Formula & Case & Theory & Remark & Result \\
\hline
CdMe2 adsorbed on α-cristobalite SiO2(101) with 4.9 single silanols per nm² & molecular adsorbate, areal density 0.61 nm⁻² & r2SCAN+rVV10 & this method missed its lab check & adsorption energy (negative if bound) -0.60 eV \\
OH adsorbed on bare GaAs(110) & coverage 0.74 per nm², intact & r2SCAN+rVV10 & this method missed its lab check & adsorption energy (negative if bound) -2.63 eV \\
B$_2$H$_6$ adsorbed on a bare Si$_{0.5}$Ge$_{0.5}$(100) slab, p(2×2), dimers buckled & molecular adsorbate, areal density 0.82 nm⁻² & r2SCAN+rVV10 & this method missed its lab check; one random arrangement of the alloy & adsorption energy (negative if bound) -0.41 eV \\
CH4 adsorbed on Ir(111) precovered with 7.8 CH3 per nm² & 1.03 nm² cell & RPBE//rev-vdW-DF2 & the same calculation in rev-vdW-DF2 missed its lab check on clean surfaces & adsorption energy E$_{ads}$ (negative = bound) 0.04 eV; E$_{ads}$ − E$_{ads}$(clean surface), positive if weaker -0.05 eV \\
CH3CH2NHCH3 adsorbed on Rh(111) & - & rev-vdW-DF2 & this method missed its lab check & adsorption energy E$_{ads}$ (negative = bound) -1.43 eV; formation energy w.r.t. CH$_4$(g) + NH$_3$(g) + H$_2$(g) 1.01 eV \\
H2S adsorbed on Si(100)-(2×1), with one NH2 and one H on each dimer, and every NH2 on the same side of the row & coverage 0.85 per nm², intact & ωB97M-V//r2SCAN+rVV10 & not checked against measurements & adsorption energy (negative if bound) -0.29 eV \\
atomic Cl adsorbed on fluorinated α-Al2O3(1-102), with 8.2 terminal F and 8.2 bridging F per nm² & surface coverage 0.82 /nm² & RPBE-D3//r2SCAN+rVV10 & not checked against measurements; the surface is metastable, as it has a lower form; a bond of the surface opens & adsorption energy (negative if bound) -0.67 eV; energy of adsorption from half an isolated Cl$_2$ molecule 0.62 eV \\
NH$_3$* on PhEt-covered Mo(110) (1.7 PhEt nm⁻²) & 1.75 nm² cell, PhEt: ethylbenzene & r2SCAN+rVV10//rev-vdW-DF2 & the same calculation in rev-vdW-DF2 missed its lab check on clean surfaces; the search may have missed a lower arrangement of the layer & adsorption energy E$_{ads}$ (negative = bound) -0.92 eV \\
cyclic CH$_2$CH$_2$CH$_2$CHCH adsorbed on the Ru(10$\bar{1}$1) surface & - & optB88-vdW//rev-vdW-DF2 & the same calculation in rev-vdW-DF2 missed its lab check & adsorption energy E$_{ads}$ (negative = bound) -1.68 eV; reaction energy of formation from gaseous CH$_4$ and gaseous H$_2$ 3.12 eV \\
SiBrI$_3$ on Si-terminated C54-TiSi$_2$(111) & - & optB88-vdW//rev-vdW-DF2 & the same calculation in rev-vdW-DF2 missed its lab check & adsorption energy E$_{ads}$ (negative = bound) -0.84 eV; formation energy referenced to gas-phase HBr, SiH$_4$, HI and H$_2$ -3.66 eV \\
HF adsorbate on a hydroxylated monoclinic HfO$_2$(001) surface with a bridging OH coverage of 7.6 per nm² & molecular adsorbate, areal density 0.95 nm⁻² & RPA+rSE@PBEsol//r2SCAN+rVV10 & not checked against measurements; at best metastable, as a reacted form is lower in r2SCAN+rVV10 & adsorption energy (negative if bound) -0.73 eV \\
C$_2$H$_6$/β-Si$_3$N$_4$(0001) with 6.0 F nm⁻² and 6.0 NH nm⁻² & molecular adsorbate, areal density 0.67 nm⁻² & r2SCAN+rVV10 & not checked against measurements & adsorption energy (negative if bound) -0.28 eV \\
NO* on Si-terminated NbSi$_2$(10$\bar{1}$2) & - & r2SCAN+rVV10//rev-vdW-DF2 & the same calculation in rev-vdW-DF2 missed its lab check; the surface itself rearranges; some starts fell apart, so it may be short-lived & adsorption energy E$_{ads}$ (negative = bound) -2.82 eV; formation energy w.r.t. NH$_3$(g) + H$_2$O(g) + H$_2$(g) 1.64 eV \\
O$_2$ adsorbate on a clean GaN(10$\bar{1}$0) substrate & molecular adsorbate, areal density 1.01 nm⁻² & rev-vdW-DF2//r2SCAN+rVV10 & not checked against measurements & adsorption energy (negative if bound) -0.75 eV \\
AlCl3 adsorbed on H-terminated Ge(100)-(2×1) with one H per dimer atom & adsorbed as the whole molecule, 0.78 per square nanometre & HSE06-D3//r2SCAN+rVV10 & not checked against measurements; counts from the monomer, though the vapour can be largely dimers & adsorption energy (negative if bound) -1.05 eV \\
HBr/fluorinated β-Ga$_2$O$_3$(010) (F_t 2.9 nm⁻², F_br 8.7 nm⁻²) & molecular adsorbate, areal density 0.73 nm⁻² & ωB97M-V//r2SCAN+rVV10 & not checked against measurements; the surface is metastable, as it has a lower form; at best metastable, as a reacted form is lower in r2SCAN+rVV10 & adsorption energy (negative if bound) -0.66 eV \\